Simulation summary

At the r2SCAN+D3(BJ)+SOC level, a (100)-oriented surface of alpha-YSF (P4/nmm) (3.7 Å film) (remark: doubtful: it includes the strain energy of another functional's geometry) shows a surface energy of 0.7 J/m2.
According to HSE06, a (010)-oriented surface of Cd2HgSSe2 (Cmc2_1) (3.7 Å film) has a surface energy of 0.2 J/m2.
According to MACE-MPA-0 (machine-learned potential), a (010)-oriented surface of HfTiNiSi3 (Amm2) (3.7 Å film) has a surface energy of 1.7 J/m2.
At the HSE06 level, a (010)-oriented surface of TiTaO4 (P2/c) (5.6 Å film) (remark: doubtful: it includes the strain energy of another functional's geometry) shows a surface energy of 0.8 J/m2.
According to PBEsol, a (100)-oriented surface of BaAg3In (I4mm) (10.0 Å film) has a surface energy of 0.7 J/m2.
According to optPBE-vdW, a (110)-oriented surface of WCo3Al2 (P4/mmm) (5.8 Å film) (remark: doubtful: it includes the strain energy of another functional's geometry) has a surface energy of 2.5 J/m2.
According to r2SCAN, a (110)-oriented surface of RbCl2F (P4/mmm) (14.0 Å film) has a surface energy of 0.1 J/m2.
According to PBEsol, a (10-10)-oriented surface of La3ZnAl3Si2 (P-62m) (18.7 Å film) has a surface energy of 1.1 J/m2.
At the PET-OMAD-S+D3(BJ) (machine-learned potential) level, a (010)-oriented surface of AgSbSe (Pnma) (10.7 Å film) shows a surface energy of 0.6 J/m2.
At the HSE06 level, a (11-20)-oriented surface of YTaN2 (P6_3/mmc) (4.7 Å film) (remark: doubtful: it includes the strain energy of another functional's geometry) shows a surface energy of 2.4 J/m2.
According to PET-MAD-S 1.6 (machine-learned potential), a (010)-oriented surface of Pd3As2 (Ibam) (5.1 Å film) has a surface energy of 0.7 J/m2.
According to SevenNet-l3i5 (machine-learned potential), a (010)-oriented surface of BeZn3SeTe3 (Cm) (6.2 Å film) has a surface energy of 0.2 J/m2.
At the HSE06 level, the (110) surface of ZnGeN2 (I-42d) (9.6 Å film) shows a surface energy of 1.9 J/m2.
According to HISS, a (110)-oriented surface of RhZnSn (F-43m) (8.6 Å film) (remark: doubtful: it includes the strain energy of another functional's geometry) has a surface energy of 1.1 J/m2.
According to HSE06, a (010)-oriented surface of Ta5Mo3 (C2/m) (6.4 Å film) (remark: doubtful: it includes the strain energy of another functional's geometry) has a surface energy of 3.4 J/m2.
According to HSE06, a (101)-oriented surface of Rh4CuAl5 (P4/mmm) (11.6 Å film) (remark: doubtful: it includes the strain energy of another functional's geometry) has a surface energy of 2.6 J/m2.
According to MACE-MPA-0 (machine-learned potential), a (110)-oriented surface of Mg5Sc4 (I4/mmm) (13.3 Å film) has a surface energy of 1.1 J/m2.
At the LDA level, the (100) surface of UCuSb2 (P4/nmm) (4.3 Å film) shows a surface energy of 1.1 J/m2.
At the r2SCAN level, a (001)-oriented surface of Ca2MgS3 (Immm) (11.6 Å film) shows a surface energy of 1.0 J/m2.
According to PET-OMat-S (machine-learned potential), a (001)-oriented surface of Ag2Al (C2/c) (11.5 Å film) has a surface energy of 0.7 J/m2.
At the r2SCAN level, a (0001)-oriented surface of Sr4HgPb2 (R-3m) (9.2 Å film) shows a surface energy of 0.4 J/m2.
At the r2SCAN+SOC level, a (11-20)-oriented surface of IrAg2CuAl4 (P3m1) (10.5 Å film) (remark: doubtful: it includes the strain energy of another functional's geometry) shows a surface energy of 1.4 J/m2.
According to PBEsol, the (100) surface of Mg2AgGaSe4 (I-42m) (6.0 Å film) has a surface energy of 0.7 J/m2.
According to PBEsol, the (100) surface of CuBiS2 (Fdd2) (5.7 Å film) has a surface energy of 0.5 J/m2.